Sc2Ti2V3Mo5B8C4 (Amm2)
functional: DFT (PBEsol)
modulus of elasticity in shear: 181 GPa
E: 445 GPa

PrRh4Ga (P6/mmm)
functional: DFT (PBEsol)
modulus of elasticity in shear: 83 GPa
E: 216 GPa

LiTa6C6F2 (P-4m2)
functional: DFT (PBEsol)
modulus of elasticity in shear: 122 GPa
E: 308 GPa

Ca2Mg2Hf3ZrO12 (P41)
functional: DFT (r2SCAN)
modulus of elasticity in shear: 104 GPa
E: 263 GPa

CrB-type YSi
functional: DFT (r2SCAN)
modulus of elasticity in shear: 70 GPa
E: 168 GPa

YRe4P2 (P42/mnm)
functional: DFT (r2SCAN)
modulus of elasticity in shear: 117 GPa
E: 306 GPa

Hf2B3 (Cmcm)
functional: DFT (r2SCAN)
modulus of elasticity in shear: 214 GPa
E: 490 GPa

NaTh2B3N6 (C2/c)
functional: DFT (PBEsol)
modulus of elasticity in shear: 57 GPa
E: 151 GPa

V2CoOs (P4/mmm)
functional: DFT (r2SCAN)
modulus of elasticity in shear: 107 GPa
E: 282 GPa

Heusler Ru2TiAl (Fm-3m)
functional: DFT (r2SCAN)
modulus of elasticity in shear: 98 GPa
E: 257 GPa

Ni3In (P63/mmc)
functional: DFT (r2SCAN)
modulus of elasticity in shear: 65 GPa
E: 173 GPa

ZnGa2GeP4 (P-42m)
functional: DFT (r2SCAN)
modulus of elasticity in shear: 57 GPa
E: 139 GPa

In3ClF2 (R3)
functional: r²SCAN+rVV10
modulus of elasticity in shear: 5 GPa
E: 15 GPa

YNiAl (P-62m)
functional: DFT (r2SCAN)
modulus of elasticity in shear: 36 GPa
E: 97 GPa

Hf6PtSb2 (P-62m)
functional: DFT (r2SCAN)
modulus of elasticity in shear: 72 GPa
E: 184 GPa

Zr6BeGe2 (P-62m)
functional: DFT (r2SCAN)
modulus of elasticity in shear: 62 GPa
E: 158 GPa

Ta2Ge (I4/mcm)
functional: DFT (r2SCAN)
modulus of elasticity in shear: 97 GPa
E: 254 GPa

ErSi (Cmcm)
functional: DFT (r2SCAN)
modulus of elasticity in shear: 72 GPa
E: 175 GPa

PbTi3O7 (P21/m)
functional: DFT (r2SCAN)
modulus of elasticity in shear: 73 GPa
E: 189 GPa

CdIn2GeN4 (I-42m)
functional: DFT (r2SCAN)
modulus of elasticity in shear: 63 GPa
E: 166 GPa

Cu2Mg11S12 (P-3m1)
functional: DFT (r2SCAN)
modulus of elasticity in shear: 47 GPa
E: 117 GPa

TiO2 (I4/mmm)
functional: DFT (r2SCAN)
modulus of elasticity in shear: 62 GPa
E: 167 GPa
measured: TiO2 (phase not stated): Young's modulus 280 GPa (typical, dense ceramic); TiO2 (rutile, P42/mnm): shear modulus 108.1 GPa (isotropic polycrystalline average)

Th3SnO4 (P4/mmm)
functional: DFT (PBEsol)
modulus of elasticity in shear: 60 GPa
E: 156 GPa

Li2TaIr4Al (P4/mmm)
functional: DFT (r2SCAN)
modulus of elasticity in shear: 106 GPa
E: 275 GPa

W2Ni3P (R-3m)
functional: DFT (r2SCAN)
modulus of elasticity in shear: 151 GPa
E: 388 GPa

TiCrB3 (Cmcm)
functional: DFT (r2SCAN)
modulus of elasticity in shear: 227 GPa
E: 497 GPa

TaV8Zn3Ga2C4 (P-6m2)
functional: DFT (r2SCAN)
modulus of elasticity in shear: 100 GPa
E: 251 GPa

ErZrIr6 (P4/mmm)
functional: DFT (r2SCAN)
modulus of elasticity in shear: 133 GPa
E: 341 GPa

ScNiAl (Cmcm)
functional: DFT (r2SCAN)
modulus of elasticity in shear: 68 GPa
E: 172 GPa

MgZnBe6O8 (I-4m2)
functional: DFT (r2SCAN)
modulus of elasticity in shear: 111 GPa
E: 280 GPa

Tl2Ge2O7 (C2/m)
functional: DFT (r2SCAN)
modulus of elasticity in shear: 35 GPa
E: 96 GPa

MgTa4N3 (R-3m)
functional: DFT (r2SCAN)
modulus of elasticity in shear: 143 GPa
E: 363 GPa